Calculated properties

[ωB97M-V/SMD//B3LYP-D4] the aqueous reaction H2O + Ge(OH)(GeH3)3 → GeH4 + Ge(OH)2(GeH3)2, undissociated molecules at 1 mol/L in pure water, no explicit solvent (remark: checked against only a few measurements): Gibbs free energy change for the reaction at 25 °C = -13.0 kJ/mol, E_el(products) − E_el(reactants) = 6.0 kJ/mol
[r2SCAN on r2SCAN+rVV10 geometries] clean Mo(110) surface, N atom (bonded to H, N and C, and to Mo of the surface) of intact adsorbed 1,2,4-triazole, 0.89 nm⁻² coverage: Q_Bader of N (ground state) = -0.85 e, atoms-in-molecules (AIM) charge on N with the core vacancy present and its charge counted = -0.95 e, number of electrons gained by the adsorbate on core-hole formation from Bader analysis, which overestimates the charge transfer = 0.70
[rev-vdW-DF2] an adlayer of CH2CHCH2 on Si-terminated MnP-type RhSi(011) (axes b < a < c), 1.58 nm² cell (remark: not checked against measurements): adsorbate formation energy averaged over the layer, 6.3 nm⁻², with chemical potentials set by CH4(g) and H2(g) = 2.73 eV, adsorbate formation energy averaged over the layer, 7.6 nm⁻², with chemical potentials set by CH4(g) and H2(g) = 3.08 eV
[BEEF-vdW on rev-vdW-DF2 geometries] (0001) plane of low quartz (α-SiO2) with a silanol number of 9.7 OH/nm² (all geminal), ordered monolayer of the aminosilane C12H29NSi (O-H* + R-SiMe2(NMe2) → O-SiMe2R* + HNMe2, R = octyl), surface density 1.95 molecules per nm², 2 in each cell (remark: this kind of calculation missed its lab check; such changes were mostly too negative): work function change upon coating (vacuum level shift, no band bending) = -0.90 eV
[PBEsol] rutile TiO2 with 1 Hf for Ti in 8 formula units, (110) film clamped to the lattice of MoO2, space group Cm (remark: not checked against measurements; for one orientation of the dopants): strain energy E_strain relative to the zero-stress cell = 207.1 meV per formula unit, mean biaxial stress (negative if compressive) = -13.0 GPa, in-plane misfit strain from the basal lattice constant (tensile positive) = 4.63 %, film in-plane strain set through cell parameter c (positive in tension) = -6.83 %
[rev-vdW-DF2] adsorbed AlClF on Al-terminated Al3Ta(110): q_Bader(ads) = -0.45 e, Δφ on adsorption at 1.4 nm² per adsorbate = 0.34 eV, largest harmonic frequency of the adsorbed species = 523 1/cm
[r2SCAN] TaN (tantalum mononitride) (#187), freestanding [0001]-oriented nanowire, 0.44 nm in diameter,, wire stoichiometry Ta2N2, 4 atoms in the 1D unit cell (remark: magnetic here, unlike the bulk, perhaps spuriously): density of states at the Fermi level = 0.345 states/(eV atom)
[binary-encounter-Bethe (BEB) theory on Hartree-Fock orbitals with an ωB97M-V threshold] gaseous TeO2Br, name: bromodioxotellurium (remark: not checked against measurements; its ionization threshold is unsure): maximum total electron-impact ionization cross section = 9.73 Å², peak position of the electron-impact ionization cross section = 78 eV